First-principles data

formula & symmetry & case & functional & remark & change in the work of rigid separation from the pure host value, per germanium atom [eV] & maximum traction under rigid separation (estimated at the r2SCAN peak-traction opening) [GPa] & relative change in cohesive strength vs. the pure crystal (estimated at the r2SCAN peak-stress separation) [%] \\
\hline
molybdenum (Mo) & Im3̄m & brittle cleavage along a (100) sheet of Ge solutes occupying Mo lattice sites, 2.52 Ge per nm² or 1 per 4 primitive cells of the plane, neutral cell, cut between atomic planes 1.58 Å apart & RPBE on rescaled r2SCAN geometries & not checked against measurements; may be of another magnetic state & -2.11 & 34.0 & -8.6 \\